Computed values

## Si–N bond rupture upon H3PO4 attack on the silicon nitride model compound Si(NH2)2F-NH2 in aqueous media, 3 additional explicit water molecules, 1 M etchant, associative mechanism
ωB97M-V/SMD//B3LYP-D4 results
remark: this method missed its lab check; ωB97M-V's Si-N barriers are far below those from measured etch rates
free energy of activation ΔG_act (25 °C, max. rise from reactants or any prior minimum): 41.3 kJ/mol
log10 of the per-bond transition state theory rate in s⁻¹ at 25 °C in 1 M etchant: 5.6

## (0001) surface of wurtzite CoO bearing 5.7 bridging OH groups per square nanometre, representing cobalt native oxide, reaction H2 → H* + H*, slab cell with a surface area of 1.40 nm²
optB88-vdW//r²SCAN+rVV10 results
remark: r2SCAN+rVV10 missed its lab check on barriers; this method nearly closes the oxide's gap
surface reaction barrier starting from the adsorbed state: 0.35 eV
ΔE‡ relative to the separated reactants: 0.27 eV

## amorphous SiO2 with 4.1 OH per nm², reaction O-H* + Hf(NO3)4 → O-Hf(NO3)3* + HNO3 at a full inhibitor layer of bis(dimethylamino)dimethylsilane (bound by SiMe2(NMe2)2 + H* → SiC4H12N* + C2H7N; 2.1 per nm²), less one molecule per cell,, 1.45 nm² cell
r²SCAN+rVV10 results
remark: one patch of a glass that a learned potential made; the reference layer relaxed to a lower form; the slab has a lower form
TS H···O distance, shorter reacting contact: 1.15 Å
larger reactive H-O separation at the transition state: 1.26 Å
rTS(Hf–O), shortest of 3 reacting contacts: 2.09 Å
reacting Hf-O distance at the transition state, longest of 3: 3.41 Å

## Nb on Hf's site in free-standing monolayer 1T-HfSe2
dielectric-dependent range-separated hybrid r²SCAN results
remark: such values missed their lab check
trap level Et − Ev (+1/0): 0.74 eV
donor ionization energy (+1/0): 1.31 eV
ε(+1/0) − E_vac: -5.75 eV
acceptor ionization energy (0/-1): 1.28 eV
trap depth Ec − Et (0/-1): 0.78 eV
ε(0/-1) − E_vac: -5.21 eV

## amorphous InGaZnO4, O atom (bonded to 2 In and 1 Zn; 2.97 Å from the defect) at an O vacancy holding two H (charge +2; as one H on metal and a hydroxyl; the missing O was bonded to 2 In, 1 Ga and 1 Zn; nearest metals In at 2.0 Å, Zn at 2.1 Å, Ga at 2.3 Å, In at 2.8 Å and Zn at 3.2 Å)
HSE06 on r²SCAN geometries results
remark: such values missed their lab check; a learned potential made the glass
C_Q (e²qQ/h) of ¹⁷O: 5.82 MHz

## tetragonal Ca-Au compound Ca5Au3 (I4/mcm, #140), r²SCAN geometry
r2SCAN results
ρ₀λ product along a (constant mean free path approximation): 23.0 ×10⁻¹⁶ Ω m²
product of bulk resistivity and electron mean free path for current along c, with constant mean free path: 25.6 ×10⁻¹⁶ Ω m²
ρ0λ from the directionally averaged conductivity in the constant-mean-free-path approximation: 23.8 ×10⁻¹⁶ Ω m²

## antipolar orthorhombic (Pbca) ZrO2 co-doped with 6.25 cat.% La and 6.25 cat.% Nb, 0 GPa, Zr28La2Nb2O64 quasirandom supercell, single configuration
r²SCAN+rVV10 results
volume per cation site: 34.19 Å³

## Pca2_1 Hf0.5Zr0.5O2 (001) slab in vacuum (6 cation layers), polar axis c, Hf and Zr in alternate planes, 1×2 cell, with 2 × (OH⁻ added on the positive face and H⁺ added on the negative face), doped with 1 La for Hf and 1 interstitial H per 53 Å² cell, dopants in the outermost cation layer at the polarization's positive face
PBEsol on r²SCAN+rVV10 geometries results
remark: the same calculation in r2SCAN+rVV10 missed its lab check; includes a lasting rearrangement of the host with the dopants in the middle
seg. energy w.r.t. mid-film (negative means favorable): -1.580 eV per La

## Mo(110) (clean surface), MoCl5 adsorbed on a full inhibitor layer of trichloro(propyl)silane (bound by Si(nPr)Cl3 → SiC3H7* + 3 Cl*; 2.0 per nm²), less one molecule per cell,, slab cell with a surface area of 1.54 nm²
optB88-vdW//r²SCAN+rVV10 results
remark: not checked against measurements; the inhibitors move aside, over an unknown barrier; the reference layer relaxed to a lower form
ΔE_ads for the molecularly adsorbed state (negative = stable): -4.82 eV

## single N-for-O substitution in an amorphous oxide with cation composition In:Ga:Zn = 1:1:2, fourfold O site in the pristine host, with Ga at 1.83 Å and Zn at 1.95, 1.97 and 2.05 Å
HSE06 results
remark: a learned potential made the glass; not checked against measurements, and a related check on crystals missed; one site in one model
trap level Et − Ev (+1/-1): 1.16 eV

## Ru(tmm)(CO)3 adsorbed on Ru(0001) precovered with 1.9 tmm per nm², 1.59 nm² cell, tmm: trimethylenemethane
RPBE//rev-vdW-DF2 results
remark: the same calculation in rev-vdW-DF2 missed its lab check on clean surfaces
adsorption energy E_ads (negative = bound): -0.15 eV

## (NH2 + H)/Si(100)-(2×1) (one pair on each dimer, every NH2 on the same side of the row), etch step (*Si)2(*SiH)Si(NH2) + HF(g) → (*Si)2SiF(NH2) + *SiH2 (HF breaking the Si-Si dimer bond), 1.18 nm² slab model
HSE06-D3(BJ)//r²SCAN+rVV10 with a ωB97M-V cluster correction results
remark: not checked against measurements
adsorption energy ΔE_ads of the unreacted species (more negative = more strongly bound): -0.69 eV
energy of the product state with respect to the non-interacting reactants: -1.63 eV

## the gas-phase dissociative electron attachment e⁻ + CO(OH)2 → C(OH)2 + O⁻, parent molecule: carbonic acid
ωB97M-V//ωB97X-D3(BJ) results
remark: not checked against measurements
0 K thermochemical threshold energy: 5.20 eV

## Ti (P63/mmc), randomly placed interstitial N atoms, 12.0 per 100 lattice sites
PBEsol results
typical dNN(N–N): 3.22 Å
typical distance d(N–Ti) to the closest Ti atom: 2.04 Å
typical dNN(Ti–Ti): 2.83 Å

## the reaction cyclo[CH(SiI3)CHCHCHCH]* → cyclo[CH(SiI2)CHCHCHCH]* + I* on Si-terminated TaSi2(10-12)
harmonic transition-state theory on rev-vdW-DF2 results
remark: this method missed its lab check on barriers; the surface itself rearranges
log10 of the reverse rate constant in s⁻¹ at 300 °C, per site at unit coverages: -8.4

## silicon–bromine bond cleavage by NH3 in aqueous media on a halogen-etched silicon surface modeled as a Si(SiH3)3–Br cluster, 3 additional explicit water molecules, 1 M etchant, associative mechanism
PBE0-D3(BJ)/SMD//B3LYP-D4 results
remark: this method missed its lab check; the change with temperature is unreliable
log10 of the per-bond transition state theory rate in s⁻¹ at 80 °C in 1 M etchant: 4.4

## the reaction Co(iPr-amd)* + H* → Co* + HiPr-amd* on Si-terminated CoSi2(111), HiPr-amd: N,N'-diisopropylacetamidine, iPr-amd: N,N'-diisopropylacetamidinate
optB88-vdW//rev-vdW-DF2 results
remark: this method puts whole depositions too far uphill
surface reaction energy ΔE, each adsorbate in its own cell: 0.58 eV

## a-InGaZnO (In:Ga:Zn = 4:1:1), O atom (bonded to 3 In and 1 Zn; 3.21 Å from the defect) at interstitial H (charge -1; as a hydroxyl; nearest metals In at 2.4 Å, In at 2.5 Å, In at 2.8 Å, In at 2.9 Å and In at 2.9 Å)
r2SCAN results
remark: such values missed their lab check; a learned potential made the glass; it may ionize in a larger cell; metals trap two of the electrons, and in HSE06 such forms are almost never as stable as charge +1; includes a lasting rearrangement of the glass
C_Q (e²qQ/h) of ¹⁷O: 1.57 MHz
ηQ: 0.75

## aqueous [Fe(C2H6O2)(H2O)4]³⁺, octahedral, sextet, ligand bound by 2 alcohol OH, protonated at coordinated alcohol O ×2; ligand, in any protonation state: ethylene glycol
ωB97M-V/SMD//B3LYP-D4 with no outer waters results
lowest Wiberg bond order from Fe to the ligand's alcohol OH: 0.26
highest Wiberg bond order from Fe to the ligand's alcohol OH: 0.28
smallest WBI between Fe and a coordinated water molecule: 0.26
largest Fe–water Wiberg bond order: 0.28

## bare TiN(100) versus amorphous SiO2 with 4.1 OH per nm², initial uptake of (benzene)(1,3-cyclohexadiene)ruthenium after the inhibitor acetylacetone (enol) (100 Pa; a full layer wherever it stays), precursor at 10 Pa
transition-state theory on optB88-vdW//r²SCAN+rVV10 (no better than guessing on published processes) results
remark: r2SCAN+rVV10 missed its lab check on sticking probabilities; first steps on ideal surfaces, not a film's selectivity; one patch of a glass that a learned potential made; the limits are for a further step that takes 1 s or no time; the slab has a lower form; this approach missed its lab check on selectivity; uptake on SiO2 may be too low; uptake on TiN(100) may be too low
lower bound on log10 of the TiN(100):SiO2 uptake-rate ratio at 150 °C: -61.0
lower bound on log10 of the TiN(100):SiO2 uptake-rate ratio at 250 °C: -49.7
lower bound on log10 of the TiN(100):SiO2 uptake-rate ratio at 350 °C: -41.7
upper estimate of the log10 relative uptake rate, TiN (100) versus SiO2, at 150 °C: -59.9
upper estimate of the log10 relative uptake rate, TiN (100) versus SiO2, at 250 °C: -45.8
upper estimate of the log10 relative uptake rate, TiN (100) versus SiO2, at 350 °C: -36.1

## gaseous Ti(NEt2)⁻, triplet, anion of: (diethylamido)titanium
B2GP-PLYP-D3(BJ)//ωB97X-D3(BJ) results
remark: the singlet is spin-contaminated, so the true gap is probably about twice this
singlet energy relative to the triplet (without ZPE): 0.60 eV

## the aqueous equilibrium [Cu(H2O)4]⁺ + C4H5NO4²⁻ ⇌ [Cu(C4H5NO4)(H2O)]⁻ + 3 H2O, ligand, in any protonation state: L-aspartate
ωB97M-V/SMD//B3LYP-D4 with 12 explicit outer waters results
remark: this method missed its lab check; the method's mean absolute error on like measurements is 1.8 log units
log10 K_assoc at T = 25 °C: 9.0
standard Gibbs free energy of reaction at 25 °C: -51.1 kJ/mol

## CH2NH(ads) → CH2(ads) + NH(ads) on γ-TiAl(110) with Al termination
rev-vdW-DF2 results
remark: not checked against measurements
surface reaction energy ΔE, each adsorbate in its own cell: -1.36 eV

## gas-phase dissociation TiF4(OMe2)⁺ (in loosely held pieces) → TiF3(OMe2) + F⁺
ωB97M-V//ωB97X-D3(BJ) results
remark: not checked against measurements
D(0 K): 12.57 eV

## transfer of one N(CH3)2 ligand from adsorbed Al(N(CH3)2)2Cl to the Al/Co-terminated CoAl(110) surface to leave adsorbed Al(N(CH3)2)Cl
optB88-vdW//rev-vdW-DF2 results
remark: this method puts whole depositions too far uphill
surface reaction energy ΔE, each adsorbate in its own cell: 0.20 eV

## isolated neutral Se–Sn diatomic system, lowest electronic state found, unrestricted calculation
scalar-relativistic PBE0 results
remark: unlike r2SCAN's
N↑ − N↓ at 0.5 Å separation: 2

## gadolinium-doped wurtzite Al0.75Sc0.25N (8.33% of cation sites), fully relaxed, one Al32Sc12Gd4N48 SQS, lowest unconstrained polarization switching pathway found for 48 f.u.
HSE06 on r²SCAN+rVV10 geometries results
remark: 4f levels left out
calculated energy band gap (at the transition state): 3.89 eV

## tetragonal Ti2CN (I41/amd, #141), Ru substitutional on N (Ru_N), ordered alloy
r2SCAN results
remark: not checked against measurements
Ru impurity formation energy, referenced to bulk Ru and N2: 8.37 eV

## layered hexagonal (held flat) GaN with Gd on 16.7% of the cation sites, clamped to the wurtzite phase's (0001) plane at -1% biaxial strain, one quasi-random Ga40Gd8N48 cell
r²SCAN+rVV10 results
remark: not checked against measurements
a: 3.257 Å
c: 5.401 Å

## clean TiN (100) facet, bis(ethylbenzene)molybdenum adsorbed on a full inhibitor layer of butanal (bound by butanal → C4H7O* + ½ H2; 5.6 per nm²), less one molecule per cell,, lateral cell area 1.78 nm², under 10 Pa of gas
transition-state theory on rev-vdW-DF2//r²SCAN+rVV10 results
remark: not checked against measurements; with estimated vibrations
log10 θeq of the intact molecule at 250 °C, neglecting reactions: -8.0

## adsorbed layer of O atoms on Hf/N-terminated HfN(100), lateral cell area: 1.03 nm²
harmonic free energies on rev-vdW-DF2 results
remark: not checked against measurements; rough, and ignores reactions; a lower bound, as no denser layer was counted
θeq(200 °C, 10 Pa O2): 6.8 per nm²
θeq(300 °C, 10 Pa O2): 6.8 per nm²
θeq(400 °C, 10 Pa O2): 6.8 per nm²

## the gas-phase dissociative electron attachment e⁻ + RuH2Cl2 → RuH2Cl⁻ + Cl
PBE0-D3(BJ)//ωB97X-D3(BJ) results
remark: not checked against measurements
0 K thermochemical threshold energy: 1.54 eV